DFT results

Calculations on a sheet of CuAlPBr (R3m) (2 layers) with LDA (remark: doubtful) yield a work function φ of 4.60 eV.